Computed values

amorphous indium gallium oxide (In:Ga = 3:1 in atomic ratio) with interstitial oxygen (at a site where it rests at charge 0 as a peroxide ion, with O bonded to In at 2.23 Å, In at 2.24 Å, and O bonded to In at 2.07 Å, In at 2.17 Å) was studied in HSE06 (remark: a learned potential made the glass; not checked against measurements, and a related check on crystals missed; one site in one model), where its transition level above valence band (0/-2) equals 1.61 eV.

The reaction [C4H4N]* + HfCp(NMe2)3 → NMe2* + [C4H4N]Hf(C5H5)(NMe2)2 (HfCp(NMe2)3 = (cyclopentadienyl)tris(dimethylamido)hafnium) at a full inhibitor layer of pyrrole (bound by pyrrole + OH* → C4H4N* + H2O; 3.3 per nm²) on a-HfO2 slab with 6.7 surface OH per nm² (1.19 nm² cell, gas at 10 Pa) was studied in transition-state theory on ωB97M-V//r2SCAN+rVV10 (remark: not checked against measurements; an unconfirmed saddle; one patch of a glass that a learned potential made; with estimated vibrations), where its log10 of the net rate per site in s⁻¹, ignoring competing reactions (150 °C) equals -7.3, its log10 of the net rate per site in s⁻¹, ignoring competing reactions (250 °C) equals -7.0 and its log10 of the net rate per site in s⁻¹, ignoring competing reactions (350 °C) equals -6.8.

Within r2SCAN + harmonic transition-state theory, bromine diffusing interstitially in NiAl (nickel monoaluminide) (Pm-3m, no. 221) (under 1 bar of Br2, as if the solution stayed dilute and no compound formed) (remark: not checked against measurements; the small cell strains the interstitial, raising its energy; the small cell strains the saddle, raising its energy) is found to have a log10 of the permeability in atoms/(m s) (100 °C) of -93.7, a log10 of the permeability in atoms/(m s) (400 °C) of -44.2 and a log10 of the permeability in atoms/(m s) (800 °C) of -21.1.

Within ωB97M-V with measured sublimation enthalpies, the reaction RhCp(CO)2(g) + 23/12 O2(g) → Rh(s) + 2/3 CpH(g) + 5/3 CO2(g) + 2 CO(g) + 1/2 H2O(g) (remark: this method missed its lab check) is found to have a reaction enthalpy at 298 K of -8.05 eV.

Within LAK on r2SCAN geometries, an O atom (bonded to 2 In and 2 Zn; 3.17 Å from the defect) at an O vacancy (charge +2; the missing O was bonded to 2 In, 1 Ga and 1 Zn; nearest metals Ga at 2.1 Å, In at 2.2 Å, In at 2.7 Å, Zn at 2.9 Å and Ga at 3.1 Å) in a-InGaZnO4 at a low density of 4.75 g/cm³ (remark: such values missed their lab check; a learned potential made the glass; includes a lasting rearrangement of the glass) is found to have a quadrupole coupling C_Q of ¹⁷O of -1.94 MHz.

Cu on the Sc sublattice at the Σ5 (310)[001] symmetric tilt GB of Cu3Au-type Al3Sc (substituting for Sc 0.6 Å from the boundary plane, one solute atom per 1.06 nm²) was studied in r2SCAN (remark: not checked against measurements; the solute relaxes over 1 Å off that site), where its segregation energy from a substitutional site in bulk Al3Sc (negative if bound) equals -0.62 eV.

the gas-phase dissociative ionization e⁻ + ZrCl(OMe)2 → ZrCl(OMe) + OCH3⁺ (rearranged) + 2 e⁻ was studied in PBE0-D3(BJ)//ωB97X-D3(BJ) (remark: not checked against measurements; a ground state's spin is unsure), where its thermochemical threshold energy at 0 K equals 12.39 eV.

wurtzite AlN with B on 16.7% of the cation sites, with the dopants confined to every second basal plane (stress-free, Al40B8N48 cell, single domain) was studied in HSE06 (remark: the same calculation in r2SCAN+rVV10 missed its lab check), where its piezoelectric constant d33 equals 5.0 pm/V, its piezoelectric constant d31 equals -2.0 pm/V, its piezoelectric constant d15 equals -1.9 pm/V and its piezoelectric constant d33,f of a clamped film (along c) equals 3.87 pm/V.

Within r2SCAN, a Ga atom (bonded to 4 O and 1 H; to 5 O without the defect; 1.87 Å from the defect) at an O vacancy holding one H (charge +1; as H on metal; the missing O was bonded to 3 Ga; nearest metals Ga at 1.9 Å, Ga at 2.1 Å, Ga at 2.3 Å, In at 3.0 Å and Ga at 3.4 Å) in indium gallium oxide (amorphous, 1 In per 5 Ga) (remark: not checked against measurements; a learned potential made the glass; without the cell's charged background, about 0.2 eV higher per unit of positive charge; with the core hole its sign may differ) is found to have an initial-state Ga 1s binding-energy shift (relative to its element's mean in the defect-free film) of 0.47 eV and an initial-state Ga 1s binding-energy shift (relative to the same atom without the defect) of 0.38 eV.

Within B2GP-PLYP-D3(BJ)//ωB97X-D3(BJ), the gas-phase ion-pair formation e⁻ + Se(NEtMe)(OH) → Se(OH)⁻ + NEtMe⁺ (rearranged) + e⁻ (remark: not checked against measurements) is found to have a thermochemical threshold energy at 0 K of 5.71 eV.

Within a collision-limit estimate on PBE0-D3(BJ), the gas-phase reaction B(NMe2) → B + NMe2 (remark: not checked against measurements) is found to have a log10 of an upper bound on the high-pressure rate constant in s⁻¹ (200 °C) of -37.5, a log10 of an upper bound on the high-pressure rate constant in s⁻¹ (300 °C) of -27.9 and a log10 of an upper bound on the high-pressure rate constant in s⁻¹ (400 °C) of -21.2.

interstitial carbon near the interfaces of SiO2 on the polar basal faces of 4H-SiC (2.1 Å into the amorphous SiO2 from interface 1, the Si face, (0001), of 4H-SiC against SiO2, bonded to 1 O at charge +2, bonded to 1 H + 1 O + 1 Si at charge -1, Fermi level at the VBM of 4H-SiC, against graphite) was studied in r2SCAN (remark: one site in one model; probably a metastable form; the defect moves or rebonds away from this site; not checked against measurements), where its formation energy (charge +1) equals 2.82 eV.

Within r2SCAN, an O atom (bonded to 1 In and 3 Zn; 2.84 Å from the defect) at an O vacancy holding one H (charge -1; as H on metal; the missing O was bonded to 2 In and 1 Zn; nearest metals Zn at 1.8 Å, In at 2.1 Å, In at 2.3 Å, In at 3.3 Å and In at 3.4 Å) in a-InGaZnO (In:Ga:Zn = 2:1:3) (remark: not checked against measurements; a learned potential made the glass; metals trap two of the electrons, and in HSE06 such forms are almost never as stable as charge +1; includes a lasting rearrangement of the glass; without the cell's charged background, about 0.2 eV higher per unit of positive charge; with the core hole its sign may differ) is found to have an initial-state O 1s binding-energy shift (relative to its element's mean in the defect-free film) of 0.73 eV and an initial-state O 1s binding-energy shift (relative to the same atom without the defect) of 0.15 eV.

Within ωB97X-D3(BJ), the gas-phase ligand exchange Pt(CH3)3Cp + AlH3 → PtH(CH3)2Cp + AlH2(CH3) is found to have a Pt-C distance (reacting bond in the first reactant) of 2.05 Å, a Pt-C Mayer bond order (reacting bond in the first reactant) of 0.94, a Hirshfeld charge on the Pt in the first reactant of 0.49 e, a Al-H distance (reacting bond in the second reactant) of 1.59 Å, a Al-H Mayer bond order (reacting bond in the second reactant) of 0.95 and a Hirshfeld charge on the Al in the second reactant of 0.49 e.

gaseous W(NtBu)(NMe2)2 (name: (tert-butylimido)bis(dimethylamido)tungsten) was studied in ωB97M-V//ωB97X-D3(BJ), where its ground-state spin multiplicity equals 1.

the MoO(CH2CHCHCH2) adsorbate on Mo(110) was studied in r2SCAN+rVV10//rev-vdW-DF2 (remark: the same calculation in rev-vdW-DF2 missed its lab check; close to its periodic image, so may depend on the cell's size), where its formation energy (against Mo(s), CH4(g), H2O(g) and H2(g)) equals 1.27 eV.

Within r2SCAN, an In atom (neighbours O at 2.10, 2.21, 2.28, 2.37 and 2.45 Å; H at 1.84 Å; nearest metal In at 3.12 Å; 1.84 Å from the defect) at interstitial H (charge -1; as H on metal; nearest metals In at 1.8 Å, Zn at 1.9 Å, In at 2.5 Å, In at 2.8 Å and Zn at 2.8 Å) in indium zinc oxide (amorphous, 1 In per 1 Zn) (remark: not checked against measurements; a learned potential made the glass; usually not the lowest form at this charge; without the cell's charged background, about 0.2 eV higher per unit of positive charge; with the core hole its sign may differ) is found to have an initial-state In 1s binding-energy shift (relative to its element's mean in the defect-free film) of 0.40 eV and an initial-state In 1s binding-energy shift (relative to the same atom without the defect) of 0.09 eV.

Within r2SCAN, a Sn_{Si} center in β-silicon nitride (P63/m, no. 176) (charge -2) (remark: such values missed their lab check) is found to have an initial-state N 1s binding-energy shift from the perfect crystal (mean over 2 atoms 3.6 Å from the defect's centre) of -0.74 eV, an initial-state Si 2p binding-energy shift from the perfect crystal (one atom 3.7 Å from the defect's centre) of -1.85 eV and an initial-state Si 2p binding-energy shift from the perfect crystal (one atom 3.8 Å from the defect's centre) of -1.86 eV.

Within r2SCAN, an O atom (bonded to 4 Zn; to 5 Zn without the defect; 2.49 Å from the defect) at an O vacancy (charge +2; the missing O was bonded to 4 Zn; nearest metals Zn at 2.1 Å, Zn at 2.5 Å, Zn at 2.6 Å, Zn at 2.7 Å and Zn at 3.7 Å) in indium zinc oxide (amorphous, 1 In per 5 Zn) (remark: not checked against measurements; a learned potential made the glass; includes a lasting rearrangement of the glass; without the cell's charged background, about 0.2 eV higher per unit of positive charge; with the core hole its sign may differ) is found to have an initial-state O 1s binding-energy shift (relative to its element's mean in the defect-free film) of 1.08 eV and an initial-state O 1s binding-energy shift (relative to the same atom without the defect) of 0.48 eV.

Within r2SCAN+rVV10, wurtzite-structure AlN with 12.5% of its cation sites occupied by B (stress-free, one quasi-random Al42B6N48 cell, uniform polarization reversal through the layered hexagonal structure) (remark: this method missed its lab check; real films switch at far lower fields) is found to have an intrinsic coercive field from the path's steepest slope (forward) of 33.2 MV/cm and an intrinsic coercive field from the path's steepest slope (backward) of 33.3 MV/cm.

Within PBEsol ΔSCF on r2SCAN geometries, an O_{i} center in cubic indium oxide (charge -2, atom: In with 7 O at 2.14 to 2.38 Å, 2.1 Å from the defect) (remark: such values missed their lab check, which had only other elements) is found to have a core-level In 3d binding-energy shift (relative to the same site in the perfect crystal) of -0.96 eV and a core-level In 3d binding-energy shift (relative to the mean over In's sites in the perfect crystal) of -0.95 eV.

The reaction NH2* + H* → NH* + H2(g) (elimination from an adsorbed fragment; the group's H leaves with the other site's H) at two neighbouring top atoms (Ga-NH2 and Ga-H) on otherwise H-terminated GaN(0001) (H on three top atoms in four, 1.05 nm² cell) was studied in rev-vdW-DF2//r2SCAN+rVV10 (remark: not checked against measurements; the surface rearranged as it relaxed), where its reaction energy (to the separated products) equals 1.27 eV, its reaction energy (to the adsorbed products, before desorption) equals 1.12 eV and its desorption energy of the gaseous product equals 0.16 eV.

The reaction O-H* + Ru(dmbd)(CO)3 → O-Ru(CO)3(dmbd·H)* (Ru(dmbd)(CO)3 = tricarbonyl(2,3-dimethylbutadiene)ruthenium) on methylated amorphous SiO2 with 2.8 Si-CH3/nm² and 1.4 OH/nm² (model of SiOCH) (1.45 nm² cell) was studied in rev-vdW-DF2//r2SCAN+rVV10 (remark: not checked against measurements; one patch of a glass that a learned potential made; the slab may have a lower form), where its reaction energy (from the separated reactants to the adsorbed products) equals -0.55 eV.

Within optB88-vdW//rev-vdW-DF2, H2(ads) on O-precovered Ru(0001) with an O areal density of 7.9 × 10^14 cm⁻² (1.02 nm² cell) (remark: the same calculation in rev-vdW-DF2 missed its lab check on clean surfaces) is found to have an adsorption energy (negative if bound) of -0.26 eV.

Within r2SCAN+rVV10, the etch step HF(g) → F (on 1 Ti) + H (on 1 O) (HF splitting its H-F bond, starting over Ti and O) on fluorinated anatase TiO2(001), with 4.7 terminal F per nm² (1.28 nm² cell) (remark: not checked against measurements) is found to have an adsorption energy before reaction (negative if bound) of -0.36 eV and a reaction energy (from the separated reactants to the product) of -0.92 eV.

Within CCSD(T)//ωB97X-D3(BJ), the gas-phase dissociative ionization e⁻ + CoCp(CO)2 → Co(CO)2 + Cp⁺ + 2 e⁻ (remark: not checked against measurements; some of this molecule's thresholds have a large triples correction) is found to have a thermochemical threshold energy at 0 K of 12.56 eV.

Within ωB97M-V//ωB97X-D3(BJ), gaseous LaCl(NMe2) (name: chloro(dimethylamido)lanthanum) (remark: not checked against measurements) is found to have an adiabatic ionization energy of 5.07 eV.

the Σ39 (752)[-111] symmetric tilt grain boundary in CsCl-type RhAl was studied in LAK + Landauer transport (remark: the same calculation in r2SCAN missed its lab check on pure metals' clean boundaries), where its specific resistance equals 5.26 fΩ m², its mean electron reflection probability equals 68.2 % and its Landauer conductance per area equals 0.1298 ×10¹⁵ S/m².

Within r2SCAN+rVV10//rev-vdW-DF2, the N(CH3)2 adsorbate layer on the Si termination of HfSi(210) (axis convention b < c < a) (1.07 nm² cell) (remark: not checked against measurements; the surface itself rearranges) is found to have a mean formation energy per adsorbate (6.5 per nm², against CH4(g), NH3(g) and H2(g)) of 2.01 eV.

the gas-phase dissociative electron attachment e⁻ + GaMe2(StBu) → GaMe2⁻ + StBu was studied in B2GP-PLYP-D3(BJ)//ωB97X-D3(BJ) (remark: not checked against measurements), where its thermochemical threshold energy at 0 K equals 2.72 eV.

Within HSE06-D3(BJ)//r2SCAN+rVV10 with a CCSD(T) cluster correction, the reaction H2Se(g) → SeH* + H* (dissociative adsorption) at two bonded surface atoms (bare Ge and bare Ge) on otherwise H-covered Ge(110) (1.36 nm² cell) (remark: r2SCAN+rVV10 missed its lab check on barriers) is found to have an activation barrier (from the adsorbed state) of 0.36 eV, a transition-state energy (relative to the separated reactants) of -0.39 eV and a reverse barrier of 1.76 eV.

Within transition-state theory with Eckart tunneling on r2SCAN-D4//ωB97X-D3(BJ), the homogeneous gas-phase protolytic reaction between ZrCl4 and H2O2 producing Zr(OOH)Cl3 and HCl (remark: the same calculation in ωB97M-V missed its lab check on rates) is found to have a log10 of the rate constant in cm³ molecule⁻¹ s⁻¹ (100 °C, high-pressure limit) of -12.2, a log10 of the rate constant in cm³ molecule⁻¹ s⁻¹ (200 °C, high-pressure limit) of -12.6, a log10 of the rate constant in cm³ molecule⁻¹ s⁻¹ (300 °C, high-pressure limit) of -12.7 and a log10 of the rate constant in cm³ molecule⁻¹ s⁻¹ (400 °C, high-pressure limit) of -12.9.